Simulation summary

MACE-MPA-0 (machine-learned potential) run on Li2AgIn in F-43m finished: formation energy = -0.3 eV per atom